First-principles data

With HSE06, we obtain for ordered AlP0.2Sb0.8 [I-4, No. 82] (lattice fixed to that of Ga5PSb4) a calculated band gap of 1.75 eV. Calculations on CaZnP [C2/m, No. 12] with HSE12s yield a calculated band gap of 1.19 eV. Calculations on Ti2W5 [R-3m] with PBEsol+DMFT yield a calculated band gap of 0.00 eV. With HSE06, we obtain for Zr2Al3 [Fdd2] a calculated band gap of 0.00 eV. Calculations on Ca2CdIBr5 [Cm, No. 8] (uniaxial strain ε = +1.2% along [010]) with r2SCANh+SOC yield a calculated band gap of 3.75 eV. Calculations on Ba2InPO6 [Fm-3m, No. 225] (biaxially strained by +0.75% in the (001) plane) with DD-r2SCANH yield a calculated band gap of 3.13 eV. With HSE06, we obtain for Ba2InO3Br [P4/nmm, No. 129] (biaxially strained by -2% in the (001) plane) a calculated band gap of 3.36 eV. With HISS, we obtain for Ga2STe2 [Imm2] a calculated band gap of 2.70 eV.